Within DD-r2SCANH, RbZn4P3 (#166) is found to have a calculated maximum gap around the Fermi energy of 1.268 eV and a calculated highest occupied to lowest unoccupied eigenvalue gap of 1.268 eV. Within HSE12s, Ru substituting for Al in Nb2AlC MAX phase (P63/mmc) (1 in 8) is found to have an electronic density of states near the Fermi level (within about 0.4 eV) of 0.369 states/eV per atom. Within HISS, BeZn4S5 (R3m) is found to have a calculated maximum gap around the Fermi energy of 4.285 eV and a calculated highest occupied to lowest unoccupied eigenvalue gap of 4.285 eV. Ba2CuO3 (Immm) was studied in GGA-PBEsol, where its a equals 3.765 Å, its length of lattice vector b equals 4.088 Å and its cell length c equals 12.90 Å. Within r²SCAN, the (11-20) face of ordered In0.8Ga0.2As0.2Sb0.8 (#160) (t_film = 9.0 Å) is found to have a valence band maximum below the vacuum level of 4.85 eV. Within r²SCAN, Al incorporated on the Zr sublattice (site 1 of 2) in Zr2WTi2C5 (#160) (1-in-8 replacement) is found to have an a of 3.156 Å, a cell length c of 38.79 Å, an average of the 6 shortest interatomic distances from the doping site of 2.258 Å and a change in average atomic volume of -1.223 %. MgScNi (#123) was studied in r²SCAN, where its a equals 3.190 Å, its cell length c equals 10.40 Å, its ρ equals 4.014 g/cm³, its mean NN distance equals 2.755 Å and its shortest interatomic distance d_min equals 2.650 Å. KSnBr3 (#63) was studied in r²SCAN, where its electron effective mass m* equals 0.49 m₀.